Calculated properties

formula & system & functional & remark & result \\
\hline
amorphous-phase InGaZnO₄ & O atom (bonded to 1 Ga and 3 Zn; 2.98 Å from the defect) at an O vacancy (charge 0; the missing O was bonded to 2 Ga and 1 Zn; nearest metals In at 2.1 Å, Zn at 2.1 Å, Ga at 2.2 Å, Ga at 2.9 Å and In at 3.2 Å) & LAK on r²SCAN geometries & such values missed their lab check; a learned potential made the glass & quadrupole coupling C_Q of ¹⁷O -3.42 MHz \\
amorphous 2:1:2 indium-gallium-zinc oxide & O atom (bonded to 2 In and 1 Zn; 2.49 Å from the defect) at interstitial H (charge -1; as H on metal; nearest metals Zn at 1.6 Å, In at 2.1 Å, Zn at 2.5 Å, Ga at 2.5 Å and Zn at 3.2 Å) & LAK on r²SCAN geometries & such values missed their lab check; a learned potential made the glass; usually not the lowest form at this charge; includes a lasting rearrangement of the glass & quadrupole coupling C_Q of ¹⁷O 4.66 MHz \\
amorphous 2:2:1 indium-gallium-zinc oxide & O atom (bonded to 2 In, 1 Ga and 1 Zn; 3.67 Å from the defect) at interstitial H (charge +1; as a hydroxyl; nearest metals In at 2.3 Å, Ga at 2.6 Å, In at 2.6 Å, In at 2.7 Å and Ga at 2.9 Å) & r2SCAN meta-GGA & such values missed their lab check; a learned potential made the glass & quadrupole coupling C_Q of ¹⁷O -1.43 MHz; field-gradient asymmetry η 0.64 \\